Computed values

When the recoil ejection of MoCl2 from the surface of initially adsorbate-free Mo(110) slab with Cl added at an areal density of 7.2 nm⁻² (outward-normal kick to the whole MoCl$_{2}$ group incl. shared ligands, 10 Mo-Mo and 4 Cl-Mo bonds to the surface, Mo 1.90 Å below the highest atom, 0.84 nm² cell, 0 K, single trajectory at 9.827 eV recoil) is calculated with r²SCAN molecular dynamics, the normal component of the MoCl$_{2}$ kinetic energy after 16.03 fs is 8.30 eV, the normal component of the MoCl$_{2}$ kinetic energy after 32.97 fs is 6.12 eV, the normal component of the MoCl$_{2}$ kinetic energy after 54.46 fs is 4.31 eV, the normal component of the MoCl$_{2}$ kinetic energy after 79.67 fs is 3.07 eV, the normal component of the MoCl$_{2}$ kinetic energy after 105.93 fs is 2.12 eV and the normal component of the MoCl$_{2}$ kinetic energy after 146.12 fs is 1.17 eV.